Calculated properties

ωB97M-V//r²SCAN+rVV10 run on CaF2(111), ligand transfer F* + Hacac → acac* + HF, which hands acac to a top Ca atom (originally bonded to 7 F), 1.52 nm² cell (remark: r2SCAN+rVV10 missed its lab check on barriers; a lower path may exist) finished: activation energy from the adsorbed state = 0.84 eV, apparent activation barrier relative to the separated reactants = -0.06 eV, transition-state energy relative to the adsorbed products = 0.12 eV, overall activation energy with desorption included, taken as the largest climb from any state to a later one = 1.36 eV
HSE06 on r²SCAN+rVV10 geometries run on Hf-doped wurtzite Al0.75Sc0.25N with Hf on 6.25% of cation sites and charge-compensating vacancies on 2.08% of cation sites, (0001) film at +2% biaxial strain, one quasi-random Al32Sc12Hf3N48 cell, uniform polarization reversal through the layered hexagonal structure (remark: not checked against measurements) finished: energy barrier for polarization reversal = 100.4 meV per formula unit
HSE06-D3(BJ)//r²SCAN+rVV10 with a ωB97M-V cluster correction run on H-terminated Ge(111) (one H per surface Ge atom), etch step (*Ge)SiHCl2 + HCl(g) → *GeH + SiHCl3(g) (HCl breaking the last Si-Ge back bond), 1.25 nm² cell (remark: r2SCAN+rVV10 missed its lab check on barriers) finished: activation energy from the adsorbed state = 1.76 eV, transition state energy ETS referenced to the free reactants = 1.55 eV, backward activation energy Ea,b (adsorbed products as reference) = 2.27 eV, effective barrier (largest energy rise from an earlier to a later state along the pathway, including desorption) = 1.76 eV
r²SCAN with HSE06 band edges run on Al7BN8 (space group Cm), molybdenum interstitial defect, an ordered alloy (remark: a lower state may be missing; less sure for a partly filled d or f shell; an unsure finite-size correction; the host's gap may be too narrow) finished: (+5/+3) thermodynamic transition level above the valence band edge = 1.10 eV, (+5/+3) thermodynamic transition level below the conduction band edge = 3.98 eV, (+3/+2) thermodynamic transition level above the valence band edge = 1.28 eV, (+3/+2) thermodynamic transition level below the conduction band edge = 3.80 eV